Within r²SCAN, hexagonal Ti$_{2}$Mn$_{12}$P$_{7}$ (P$\bar{6}$, hexagonal) is found to have a 3d-projected local density of states at the Fermi level per eV per titanium atom of 1.12, a 3d-projected local density of states at the Fermi level per eV per manganese atom of 0.68 and a 3p-projected local density of states at the Fermi level per eV per phosphorus atom of 0.12.

Within r²SCAN, trigonal Zr$_{2}$PdZn$_{6}$ (P$\bar{3}$m1, trigonal) is found to have a 4d-projected local density of states at the Fermi level per eV per zirconium atom of 1.29, a 4d-projected local density of states at the Fermi level per eV per palladium atom of 0.34 and a 3d-projected local density of states at the Fermi level per eV per zinc atom of 0.013.

Within r2SCAN+U, triclinic Mn$_{7}$Sn(PO$_{4}$)$_{12}$ (P1, triclinic) is found to have a 3d-projected local density of states at the Fermi level per eV per manganese atom of 0.13, a 5s-projected local density of states at the Fermi level per eV per tin atom of 0.003, a 5p-projected local density of states at the Fermi level per eV per tin atom of 0.005, a 3p-projected local density of states at the Fermi level per eV per phosphorus atom of 0.003 and a 2p-projected local density of states at the Fermi level per eV per oxygen atom of 0.40.

Within r²SCAN, rhombohedral Sr$_{3}$Rh$_{7}$Zn$_{2}$ (R$\bar{3}$m, rhombohedral) is found to have a 4d-projected local density of states at the Fermi level per eV per strontium atom of 0.16, a 4d-projected local density of states at the Fermi level per eV per rhodium atom of 1.10 and a 3d-projected local density of states at the Fermi level per eV per zinc atom of 0.023.